Simulation summary

Q: What does r2SCAN give for a neutral Ta vacancy in Sr3Ta2O7 (space group I4/mmm) (24-atom cell)?
A: The average outward movement of the atoms coordinating the defect site is 0.148 Å and the maximum change in position of a host atom is 0.539 Å.

Q: What does r2SCAN give for a neutral missing As atom (V_{As}) in As1 Pd5 Zr1 (space group P4/mmm, No. 123) (periodic cell with 28 atoms)?
A: The average outward movement of the atoms coordinating the defect site is -0.021 Å and the maximum change in position of a host atom is 0.026 Å.